DFT results

compound; system; functional; remark; lower bound on the orders of magnitude by which uptake is faster on Cu(111) than on TiO2 at 150 °C; lower bound on the orders of magnitude by which uptake is faster on Cu(111) than on TiO2 at 250 °C; lower bound on the orders of magnitude by which uptake is faster on Cu(111) than on TiO2 at 350 °C; upper limit of the common logarithm of the uptake rate on Cu(111) divided by that on TiO2, 150 °C; upper limit of the common logarithm of the uptake rate on Cu(111) divided by that on TiO2, 250 °C; upper limit of the common logarithm of the uptake rate on Cu(111) divided by that on TiO2, 350 °C
bare Cu(111) versus amorphous TiO2 with 4.1 OH per nm²; "initial uptake of HfCl4 after the inhibitor (dimethylamino)trimethylsilane (100 Pa; a layer with a one-molecule gap in each cell wherever it stays), precursor at 10 Pa"; transition-state theory on rev-vdW-DF2//r²SCAN+rVV10 (no better than guessing on published processes); "this method missed its lab check on sticking probabilities; first steps on ideal surfaces, not a film's selectivity; one patch of a glass that a learned potential made; the limits are for a further step that takes 1 s or no time; this approach missed its lab check on selectivity"; -8.8; -9.9; -10.2; 0.0; 0.3; 0.8